Simulation summary

At the TASK on r2SCAN geometries level, heavily doped InGaZnO<sub>4</sub> (R3m) in which 3.1×10²¹ antimony atoms per cm³ replace 25% of the gallium atoms (periodically doped crystal, Ga and Zn segregated by layer, neutral dopants, cell held at the pristine r2SCAN size and shape, no spin-orbit interaction) (remark: not checked against measurements) shows a theoretical mean energy of the Sb s level in the gap (above the valence band edge) of 1.73 eV, a theoretical bottom of the Sb s level in the gap (above the valence band edge) of 0.920 eV, a theoretical top of the Sb s level in the gap (above the valence band edge) of 1.98 eV, a filling of the Sb s level in the gap of 100 % and a share on Sb of the Sb s level in the gap of 32 %.
According to HSE06 on r2SCAN geometries, monoclinic β-Ga<sub>2</sub>O<sub>3</sub> (C2/m) with 2.5% of the Ga atoms replaced by Sb (9.5×10²⁰ cm⁻³) (ordered array of neutral impurities, 6 nearest-neighbor O, pure host's r2SCAN lattice, local symmetry C<sub>s</sub>, spin-orbit coupling neglected) (remark: not checked against measurements) has a theoretical mean energy of the Sb s level in the gap (above the valence band edge) of 2.67 eV, a theoretical bottom of the Sb s level in the gap (above the valence band edge) of 2.64 eV, a theoretical top of the Sb s level in the gap (above the valence band edge) of 2.69 eV, a filling of the Sb s level in the gap of 100 % and a share on Sb of the Sb s level in the gap of 36 %.
At the TASK on r2SCAN geometries level, heavily doped InGaZnO<sub>4</sub> (R3m) in which 3.1×10²¹ antimony atoms per cm³ replace 25% of the zinc atoms (ordered uncharged dopants of point symmetry m, crystal with separate gallium and zinc layers, r2SCAN-optimized lattice of the undoped material, spin-orbit effects ignored) (remark: not checked against measurements; its carriers are neither clearly free nor bound; the valence band edge is ill-defined) shows a theoretical mean energy of the Sb s level in the gap (above the valence band edge) of 1.31 eV, a theoretical bottom of the Sb s level in the gap (above the valence band edge) of 0.650 eV, a theoretical top of the Sb s level in the gap (above the valence band edge) of 1.58 eV, a filling of the Sb s level in the gap of 100 % and a share on Sb of the Sb s level in the gap of 31 %.